Computed values

DFT (r2SCAN) run on Mg5Rh6As [Immm] finished: elastic constant C44 = 86.7 GPa, elastic constant C55 = 74.0 GPa, elastic constant C66 = 77.8 GPa
DFT (r2SCAN) run on CaPtInGa [C2/m] finished: elastic constant C11 = 97.8 GPa, elastic constant C12 = 54.2 GPa, elastic constant C13 = 39.3 GPa, elastic constant C22 = 139 GPa, elastic constant C23 = 78.8 GPa, elastic constant C33 = 104 GPa
DFT (r2SCAN) run on RbZn2(SeO3)2(OH) [P-1] finished: elastic constant C24 = 4.3 GPa, elastic constant C25 = -0.4 GPa, elastic constant C26 = 2.8 GPa, elastic constant C34 = 2.4 GPa, elastic constant C35 = -0.9 GPa, elastic constant C36 = 2.4 GPa
DFT (r2SCAN) run on Ba2In2O5 (barium indium oxide) [C2/c] finished: elastic constant C44 = 45.6 GPa, elastic constant C55 = 45.9 GPa, elastic constant C66 = 61.8 GPa, elastic constant C15 = -8.9 GPa, elastic constant C25 = -5.8 GPa, elastic constant C35 = -18.2 GPa
DFT (r2SCAN) run on Sc3PdCu8 [P3m1] finished: elastic constant C11 = 202 GPa, elastic constant C12 = 97.9 GPa, elastic constant C13 = 88.1 GPa, elastic constant C33 = 204 GPa, elastic constant C44 = 45.8 GPa, elastic constant C14 = -5.9 GPa
r²SCAN+rVV10 run on Sn2(BF4)F3 [Pnma] finished: elastic constant C11 = 20.1 GPa, elastic constant C12 = 14.8 GPa, elastic constant C13 = 18.2 GPa, elastic constant C22 = 59.1 GPa, elastic constant C23 = 12.3 GPa, elastic constant C33 = 29.0 GPa
DFT (r2SCAN) run on ZrNbB4 [Immm] finished: elastic constant C11 = 590 GPa, elastic constant C12 = 85.9 GPa, elastic constant C13 = 158 GPa, elastic constant C22 = 598 GPa, elastic constant C23 = 158 GPa, elastic constant C33 = 428 GPa
DFT (r2SCAN) run on C15 ZrCo2 [Fd-3m] finished: elastic constant C11 = 246 GPa, elastic constant C12 = 124 GPa, elastic constant C44 = 88.2 GPa [lab value: C11 = 233 GPa]
DFT (r2SCAN) run on Pd5Cu2Sb [I4/mmm] finished: elastic constant C11 = 231 GPa, elastic constant C12 = 125 GPa, elastic constant C13 = 153 GPa, elastic constant C33 = 192 GPa, elastic constant C44 = 72.7 GPa, elastic constant C66 = 43.4 GPa
r²SCAN+rVV10 run on In3AsSe6 [P-1] finished: elastic constant C45 = -1.3 GPa, elastic constant C46 = -0.3 GPa, elastic constant C56 = -2.5 GPa
DFT (r2SCAN) run on Ba4Zn2In [R-3m] finished: elastic constant C11 = 29.7 GPa, elastic constant C12 = 12.5 GPa, elastic constant C13 = 7.0 GPa, elastic constant C33 = 32.5 GPa, elastic constant C44 = 10.3 GPa, elastic constant C14 = -0.4 GPa
DFT (r2SCAN) run on Zr3RhPd2Zn3 [P-62m] finished: elastic constant C11 = 212 GPa, elastic constant C12 = 129 GPa, elastic constant C13 = 122 GPa, elastic constant C33 = 144 GPa, elastic constant C44 = 53.3 GPa